Simulation summary

When gaseous IrI (name: iridium monoiodide) is calculated with ωB97X-D3(BJ), the q_Hirshfeld(Ir) is 0.12 e, the q_Hirshfeld(I) is -0.12 e, the net Hirshfeld spin population at the Ir site is 1.89 and the net Hirshfeld spin population at the I site is 0.11.
When an isolated V⁰–In⁰ atom pair (lowest state found, a positive value means In is the positive end of the dipole) is calculated with scalar-relativistic r2SCAN, the dipole moment at a separation of 0.6 Å is -3.43 D, the dipole moment at a separation of 0.7 Å is -2.69 D, the dipole moment at a separation of 0.8 Å is -2.36 D, the dipole moment at a separation of 0.9 Å is -2.61 D, the dipole moment at a separation of 1 Å is -3.19 D and the dipole moment at a separation of 1.1 Å is -0.77 D.
We ran optB88-vdW//rev-vdW-DF2 on the decomposition SiH3F* → SiH2F* + H* over MnP-structured RhSi (011), Si termination, axes b < a < c (remark: not checked against measurements) and found that its reaction energy relative to isolated adsorbed species, without coadsorbate interactions is -0.86 eV.
When an adlayer of CoCp on Co/Si-terminated CoSi2(110) (slab area 1.21 × 10⁻¹⁴ cm² per cell) is calculated with rev-vdW-DF2 (remark: the program warned about an electronic state), the work function Φ at 4.9 nm⁻² is 4.34 eV and the average Bader charge per adsorbate at a coverage of 4.9 nm⁻² is -0.33 e.
We ran ωB97X-D3(BJ) on gaseous GeCl3(O2CH)⁺ (doublet, cation of: trichloro(formato)germane) and found that its minimum Cl-Ge-O angle is 50 °, its θ_max(Cl–Ge–O) is 121 ° and its oxygen–germanium–oxygen angle is 46 °.
We ran transition-state theory on r2SCAN+rVV10 (no better than guessing on published processes) on the initial uptake of MoCl5 after the inhibitor bis(dimethylamino)dimethylsilane (100 Pa; a full layer wherever it stays) on bare Mo(110) vs. methylated amorphous SiO2 standing in for SiOCH, σ(Si-CH3) = 2.8 nm⁻², σ(OH) = 1.4 nm⁻² (precursor partial pressure 10 Pa) (remark: this method missed its lab check on sticking probabilities; first steps on ideal surfaces, not a film's selectivity; one patch of a glass that a learned potential made; the slab may have a lower form; this approach missed its lab check on selectivity; uptake on Mo(110) is rough) and found that its log10 of the ratio of the uptake rate on Mo(110) to that on SiOCH at 250 °C is 19.4, its log10 of the ratio of the uptake rate on Mo(110) to that on SiOCH at 400 °C is 16.2 and its log10 of the ratio of the uptake rate on Mo(110) to that on SiOCH at 550 °C is 14.1.
When the reaction SnH4(g) → SnH3* + H* (dissociative adsorption; SnH3 goes to the Si adatom and H to the Si rest atom) at an adatom and the nearest rest atom (bare Si and bare Si) on clean Si(111)-(2×2) with adatoms (slab model with a 1.54 nm² lateral cell) is calculated with rev-vdW-DF2//r2SCAN+rVV10 (remark: r2SCAN+rVV10 missed its lab check on barriers; a barrierless path may exist; a lower path may exist; other bonds change too; the product isn't quite the equation's), the barrier for the reverse reaction is 1.00 eV.
We ran PBE0-D3(BJ) on r2SCAN+rVV10 geometries on the reaction Si-N + HF → Si-F + H-N of one molecule with one Si-N bond in H-containing amorphous SiBCN (8 at.% H, simulated as Si28B24N54C8H10) (average of 2 typical bonds) (remark: barely checked against measurements; the glass is a bond-switching model; this glass's gap and easiest reactions may be those of defects; probably about 0.2 eV too low, to judge by coupled cluster on molecules; many such bonds gave no path; the molecule may have easier ways to react; at some sites the attacked bond doesn't fully break) and found that its energy of the transition state with respect to the separated reactants (free molecule and glass) is 0.93 eV and its ETS − E(lowest state of the molecule beside the bond) is 1.04 eV.